Simulation summary

At the unimolecular rate theory on ωB97M(2)//PBE0-D3(BJ) level, gaseous Rh(acac)3 (10 Pa in 100 Pa of N2, acac: acetylacetonate) (remark: the same calculation in ωB97M-V missed its lab check on main-group rates) shows a log10 of the upper limit to the total single-step unimolecular decomposition rate in s⁻¹ at 100 °C of -19.8, a log10 of the upper limit to the total single-step unimolecular decomposition rate in s⁻¹ at 200 °C of -11.8, a log10 of the upper limit to the total single-step unimolecular decomposition rate in s⁻¹ at 300 °C of -5.9, a log10 of the upper limit to the total single-step unimolecular decomposition rate in s⁻¹ at 400 °C of -1.7 and a temperature at which the upper bound on the total single-step unimolecular decomposition rate constant reaches 0.01 s⁻¹ of 390 °C.
According to r²SCAN, a Zn atom (bonded to 5 O at 1.91 to 2.34 Å) in amorphous phase of In-Ga-Zn-O with 1:3:6 cation stoichiometry (quenched sample no. 4, free of defects) (remark: such values missed their lab check; a learned potential made the glass) has a nuclear quadrupole coupling constant C_Q of ⁶⁷Zn of -27.7 MHz and an EFG asymmetry parameter η of 0.87.
At the HSE06-D3(BJ)//r2SCAN+rVV10 level, the reaction N-H* + SiH3(NiPr2) → N-SiH2(NiPr2)* + H2 (first ligand exchange) on β-Si3N4(0001) with 6.0 NH2 and 6.0 NH per nm² (1.50 nm² cell) (remark: not checked against measurements) shows an adsorption energy E_ads of the reactant (negative = exothermic) of -0.61 eV, a ΔE_rxn (separated reactants → separated products) of -1.00 eV, a net energy change from isolated reactants to isolated products at the most favorable site examined of -1.05 eV, a reaction energy ΔE from non-interacting reactants to adsorbed products, desorption not included of -1.09 eV and a volatile by-product desorption energy of 0.09 eV.
According to a collision-limit estimate on PBE0-D3(BJ), the gas-phase reaction ZrF(NMe2)3 → ZrF(NMe2)2 + NMe2 (remark: not checked against measurements) has a log10 of an upper bound on the high-pressure rate constant in s⁻¹ at 200 °C of -19.1, a log10 of an upper bound on the high-pressure rate constant in s⁻¹ at 300 °C of -12.3 and a log10 of an upper bound on the high-pressure rate constant in s⁻¹ at 400 °C of -7.6.
According to binary-encounter-Bethe (BEB) theory on Hartree-Fock orbitals with an ωB97M-V threshold, gaseous GeHEt2 (name: diethylhydridogermanium) (remark: not checked against measurements) has an electron-impact total ionization cross section (TICS) at 50 eV of 14.6 Å², an electron-impact total ionization cross section (TICS) at 70 eV of 15.2 Å², an electron-impact total ionization cross section (TICS) at 100 eV of 14.5 Å², an electron-impact total ionization cross section (TICS) at 200 eV of 11.2 Å², an electron-impact total ionization cross section (TICS) at 500 eV of 6.41 Å² and an electron-impact total ionization cross section (TICS) at 1000 eV of 3.84 Å².
At the transition-state theory on r2SCAN+rVV10 level, the reaction Si-Si + HF → Si-F + H-Si of one molecule with one Si-Si bond in amorphous SiC:H with a hydrogen content of 42 at.% (simulation cell Si40C44H60) (attack on one representative Si center with 1 H, 1 C and 2 Si neighbors, breaking its 2.4 Å bond to Si with 3 C and 1 Si neighbors at 89°, 111° and 119° to that bond) (remark: not checked against measurements; the glass is a bond-switching model; other bonds change too; the highest of 2 saddles; no tunnelling or back reaction) shows a base-10 logarithm of the ZPE-inclusive rate prefactor in s⁻¹ at 25 °C of 14.2, a log₁₀ k (k in s⁻¹, from the reactant complex, 400 °C) of -2.0, a reaction rate per bond at 400 °C in equilibrium with a gas reservoir at 1 bar (log10 of the value in s⁻¹) of -4.9, a base-10 logarithm of the ZPE-inclusive rate prefactor in s⁻¹ at 400 °C of 13.0, a log₁₀ k (k in s⁻¹, from the reactant complex, 900 °C) of 4.1 and a reaction rate per bond at 900 °C in equilibrium with a gas reservoir at 1 bar (log10 of the value in s⁻¹) of -0.1.
At the B2GP-PLYP-D3(BJ)//ωB97X-D3(BJ) level, the gas-phase dissociation Ti(SiH3)(OMe)3 → Ti(OMe)3 + SiH3 (remark: not checked against measurements) shows a ΔE_diss(0 K) of 2.18 eV.
At the r2SCAN+rVV10 level, SiMe3(NHSiMe3) adsorbed on AlN(0001), with NH2 on three in four of the top Al atoms and NH3 on the rest (molecularly adsorbed at 1.00 per nm²) (remark: the slab has an unscreened polarization field) shows a distortion energy of the surface on adsorption of 0.01 eV, an adsorbate contribution to the deformation energy of 0.05 eV, an interaction energy between the distorted adsorbate and distorted surface of -0.65 eV and an Ec^nl contribution to E_ads of -0.46 eV.
At the PBEsol (partly with r2SCAN force constants) + T-matrix and Boltzmann transport level, Sb on Be's site in wurtzite BeO [P63mc] (charge +1, no free-carrier scattering, averaged over directions) (remark: the same calculation in r2SCAN missed its lab check on dopants that give free carriers; the defect's scattering is probably a little low) shows a phononic thermal conductivity at 300 K with 1 × 10¹⁷ defects per cubic centimeter of 370 W m⁻¹ K⁻¹, a lattice thermal conductivity at 300 K for a defect concentration of 1 × 10¹⁸ cm⁻³ of 358 W m⁻¹ K⁻¹, a phonon thermal conductivity at 300 K and a defect density of 1 × 10¹⁹ cm⁻³ of 289 W m⁻¹ K⁻¹, a lattice thermal conductivity κL (300 K, 1e20 defects/cm³) of 115 W m⁻¹ K⁻¹ and a phonon heat conductivity for 1 × 10²¹ defects per cubic centimeter at 300 K of 21.0 W m⁻¹ K⁻¹.
At the r2SCAN+rVV10 level, tetrakis(dimethylamido)hafnium adsorbed on a full inhibitor layer of ethanol (bound by EtOH + OH* → C2H5O* + H2O; 5.4 per nm²), less one molecule per cell, on amorphous Al2O3 with 7.2 OH per nm² (1.11 nm² cell) (remark: one patch of a glass that a learned potential made; the slab has a lower form) shows a shortest hydrogen–aluminum distance, from the molecule to the surface of 2.67 Å, a height of the precursor Hf atom above the topmost heavy atom of the undisturbed layer of 1.7 Å and a sum of the Bader net atomic charges over the adsorbed molecule of 0.03 e.
At the ωB97M-V/SMD//B3LYP-D4 with no outer waters level, [In(C10H12N2O8)(OH)]2− in water (distorted capped trigonal prismatic, singlet, ligand bound by 2 amine N and 4 carboxyl O; ligand, in any protonation state: ethylenediaminetetraacetate) shows an E(HOMO) of -9.520 eV, an ε_LUMO (orbital may be diffuse) of 0.648 eV, an implicit-solvent free energy of solvation of -806.4 kJ mol⁻¹ and a total dipole moment (COM origin) of 20.20 D.
At the r2SCAN-D4//PBE0-D3(BJ) level, gaseous LaCl (remark: a ground state's spin is unsure) shows a S–T gap (positive when the singlet is lower) of -2.8 kJ mol⁻¹.
According to DD-PBE0 on HSE06 geometries, a defect pair of an As monovacancy and H in an interstitial position (V_As–H_i) in zincblende GaAs [F-43m] (charge +1, spin 1/2, about Cs symmetry, nucleus: Ga with 3 As at 2.46 to 2.48 Å and 1 H at 2.79 Å, with the most spin) (remark: this charge is never the stable one) has a N↑ − N↓ in the atom's Voronoi cell of 0.318 electrons.
According to optB88-vdW//rev-vdW-DF2, CHCHCHCHCHO adsorbed on Ni(111) (remark: the same calculation in rev-vdW-DF2 missed its lab check) has a formation energy relative to CH4(g), H2O(g) and H2(g) of 5.00 eV.
At the RPBE//r2SCAN+rVV10 level, the reaction Al(CO)* + 3 F* → Al vacancy + AlF3(CO)(g) at a top Al atom (originally bonded to 5 F) on α-AlF3(01-12) at its fivefold-coordinated site (A = 1.92 nm² per surface cell) (remark: not checked against measurements) shows an energy to desorb the etch product of 3.15 eV.
According to harmonic transition-state theory on RPBE//rev-vdW-DF2, the reaction of adsorbed Rh(CH2CHCH2)3 with adsorbed O to give adsorbed Rh(CH2CHCH2)2 and adsorbed CH2CHCH2O on Rh(111) pre-covered with 5.1 O atoms per nm² (lateral cell area: 1.57 nm²) (remark: the barrier may be too high, as the path starts above the reactants' lowest state; the barrier may be too low, as DFT didn't follow the whole path; DFT didn't follow the whole path; may be too fast, as any rise to the separated fragments isn't counted) has a log10 of the forward rate constant in s⁻¹ at 200 °C, per site at unit coverages of -8.2, a log10 of the forward rate constant in s⁻¹ at 300 °C, per site at unit coverages of -4.6 and a log10 of the forward rate constant in s⁻¹ at 400 °C, per site at unit coverages of -2.0.
At the PBE0-D3(BJ) level, the gas-phase reaction IrCp(CO)(NH3) → IrCp(NH3) + CO shows an Ir-C bond length to the leaving ligand in the reactant of 1.806 Å, a sum of Wiberg-Mayer bond orders to the leaving ligand of 1.37, a relaxed force constant of the breaking bond of 493 N/m, a net Bader charge on the leaving group in the reactant of -0.34 e and a bond snapping energy (electronic, unrelaxed fragments) of 335 kJ mol⁻¹.
According to CCSD(T)//PBE0-D3(BJ), the gas-phase reaction Ir(Me-amd)(chd) + H2 → IrH(chd) + HMe-amd (Me-amd: N,N'-dimethylacetamidinato, chd: 1,3-cyclohexadiene) (remark: not checked against measurements) has a ΔrH(298 K) of 148.6 kJ mol⁻¹.
According to ωB97M-V//ωB97X-D3(BJ), gaseous IO (name: iodine monoxide) (remark: not checked against measurements) has an IE_v of 9.87 eV, an EA_v of 2.27 eV, an adiabatic electron affinity (EA_a) of 2.32 eV and a vertical electron detachment energy of the anion of 2.36 eV.
At the RPBE//rev-vdW-DF2 level, CCHCHCHC(C)CHC* on CN-precovered Ru(0001), 2.0 CN nm⁻² (lateral cell area: 1.02 nm²) (remark: the same calculation in rev-vdW-DF2 missed its lab check on clean surfaces) shows a formation energy relative to CH4(g) and H2(g) of 10.28 eV and an adsorption energy penalty vs. the clean surface (positive = weaker binding) of 0.23 eV.
At the optB88-vdW//rev-vdW-DF2 level, *AlHI2 → *AlHI + *I on the Al/Rh-terminated RhAl(110) facet (remark: the same calculation in rev-vdW-DF2 missed its lab check; a bond is so stretched that an adsorbate may be little more than its pieces) shows an ETS − EIS, with the adsorbed reactant as initial state of 0.08 eV.
At the HSE06-D3(BJ)//r2SCAN+rVV10 level, the reaction [C6H6N]* + MoCl5 → Cl* + [C6H6N]MoCl4 at a full inhibitor layer of aniline (bound by aniline + OH* → C6H6N* + H2O; 4.2 per nm²), less one molecule per cell, on amorphous HfO2 with 6.7 OH per 100 Å² of surface (slab cell with a surface area of 1.19 nm²) (remark: not checked against measurements; one patch of a glass that a learned potential made) shows an ETS relative to the separated reactants of -1.14 eV, a surface reaction barrier starting from the adsorbed state of 0.84 eV and a ΔE_rxn (separated reactants → separated products) of -0.85 eV.
At the r2SCAN on r2SCAN+rVV10 geometries level, an O atom (in CH3O3S; bonded to S; one of 2 alike) of the adsorbed product of the step OH* + MeSO3H → O3SMe* + H2O on amorphous SiO2 with 4.1 OH per nm² (coverage 0.69 per nm²) (remark: one small patch, and a learned potential made the glass; the surface is metastable, as it has a lower form; the product may have lower forms) shows a Bader charge on O in the ground state of -1.32 e, a net Bader charge of the core-ionized oxygen atom, core-hole charge included of -0.73 e, an adsorbate Bader electron gain in the core-hole state (overstates charge transfer) of 0.09 and a highest minus lowest initial-state O 1s core-level shift (CLS) among like atoms of 0.17 eV.
According to r2SCAN + transition-state theory with r2SCAN vibrations, the Al adatom on Al/Sc-terminated C15 Al2Sc(110) (ideal cut, lowest-energy termination) (remark: this method missed its lab check on pure metals' adatoms; a lower path may exist; uses lower magnetic states in which it wasn't relaxed; this ideal face wouldn't be stable in equilibrium) has a log10 of the surface-defect hopping diffusivity in cm²/s at 300 °C, transverse to [-110] of -18.0.
According to r2SCAN+rVV10, a free-standing (001) film of 4 cation layers cut from tetragonal (P42/nmc) Hf0.5Zr0.5O2 (indexed on a 3.6 × 3.6 × 5.2 Å cell, Hf and Zr in alternate planes, with 2 H2O taken up on each face per 26 Å² cell) (remark: not checked against measurements; it may have no barrier to the lower form; sensitive to the arrangement of H; only metastable) has a percentage change from bulk in the separation of cation layers 1 and 2 (labelled from the surface whose vacuum level is higher) of -1.7 %, a percentage change from bulk in the separation of cation layers 2 and 3 (labelled from the surface whose vacuum level is higher) of -1.9 % and a percentage change from bulk in the separation of cation layers 3 and 4 (labelled from the surface whose vacuum level is higher) of -1.5 %.
According to B2GP-PLYP-D3(BJ)//ωB97X-D3(BJ), dissociative electron capture by (CF3CO)2O in the gas phase giving CF3C(O)OCO + CF3⁻ (parent molecule: trifluoroacetic anhydride) (remark: not checked against measurements) has a thermodynamic threshold energy at 0 K of 1.99 eV.
At the ωB97M-V//ωB97X-D3(BJ) level, the gas-phase electron-impact dissociative ionization e + PbBr2 → PbBr⁺ + Br + 2e (remark: not checked against measurements) shows a thermodynamic threshold energy at 0 K of 10.12 eV.
According to RPBE//rev-vdW-DF2, an adlayer of Me-amd on Al/Co-terminated CoAl(110) (1.6 nm² cell, Me-amd: N,N'-dimethylacetamidinate) (remark: not checked against measurements; at best metastable in rev-vdW-DF2; a forced packing, past saturation; the program warned about an electronic state) has a ΔEf per adsorbate at θ = 5.0 nm⁻² (ref. CH4(g), NH3(g), H2(g)) of 7.40 eV.
At the HSE06 on r2SCAN geometries level, an O atom (bonded to 2 Ga and 1 Zn; 2.18 Å from the defect) at interstitial H (charge +1; as a hydroxyl; nearest metals Zn at 2.4 Å, In at 2.7 Å, Zn at 2.9 Å, Ga at 3.0 Å and Zn at 3.0 Å) in InGaZnO4 quenched into the amorphous state at 3 K ps⁻¹ (remark: such values missed their lab check; a learned potential made the glass; includes a lasting rearrangement of the glass) shows a ¹⁷O quadrupolar coupling constant C_Q of -4.80 MHz.
At the r2SCAN-D4//PBE0-D3(BJ) level, the gas-phase reaction MoOCl4 → MoOCl3 + Cl shows a heat of reaction, ΔH, at 298 K of 229.8 kJ mol⁻¹.
According to r2SCAN ΔSCF on HSE06 geometries, an O atom (bonded to 2 Si at 1.61 to 1.62 Å with an angle of 156°; 3.7 Å from the defect's centre; 2.1 Å into the amorphous SiO2 from the interface) at a Si dangling bond (backed by three Si) (charge 0; spin moment 1 μB; 0.9 Å into the Si from the interface) in a stack of SiO2 on Si(001) under 1.5% biaxial tension (remark: atoms' shifts narrowly missed their lab check; one small model of the interface; the mean of any spin-split line) has an O 1s core-level shift relative to the same atom in the defect-free structure of 0.02 eV.
According to PBEsol on rescaled r2SCAN geometries, a freestanding [110]-oriented nanowire, 1.27 nm in diameter, of Mo [Im-3m] (36 atoms per unit cell, T = 300 K, transport along the wire axis) (remark: not checked against measurements; the k-mesh may miscount a channel) has a conductance in the ballistic limit of 13.6 G₀, a ballistic conductance normalised to cross-sectional area of 0.844 ×10¹⁵ S/m², a (G_bal/A)/(G_bal/A)_bulk of 0.683 and a (σ/τ)/(σ/τ)_bulk at equal constant τ of 0.251.